IrN2 (P21/c), -0.5% uniaxial strain along [010] by HSE -> calculated band gap E_g 1.1 eV